Computed values

SiGe₃ (Cmcm) / GGA-PBEsol / formation enthalpy: 0.01 eV atom⁻¹
TiWCo₄ (P-6m2) / vdW-DF-C09 (remark: doubtful: it includes the strain energy of another functional's geometry) / formation enthalpy: -0.18 eV atom⁻¹
Ti₃IrSi₄ (Pm) / GGA-PBEsol / formation enthalpy: -0.71 eV atom⁻¹
SnSiO₄ (C222₁) / PW91 (remark: doubtful: it includes the strain energy of another functional's geometry) / formation enthalpy: -2.12 eV atom⁻¹
Sn₂GeSb₆S₃Te₉ (Cm) / r²SCAN+rVV10+SOC (remark: doubtful: it includes the strain energy of another functional's geometry) / formation enthalpy: -0.17 eV atom⁻¹
CsRbLiInCl₆ (R3m) / PBEsol+D3(BJ) (remark: doubtful: it includes the strain energy of another functional's geometry) / formation enthalpy: -1.83 eV atom⁻¹
BaSr₃Si₈ (R32) / PBE+D3 (remark: doubtful: it includes the strain energy of another functional's geometry) / formation enthalpy: -0.36 eV atom⁻¹
1T-HfSe2 (P-3m1), sheet, 1 layer / PBE+D3(BJ) / formation enthalpy: -1.23 eV atom⁻¹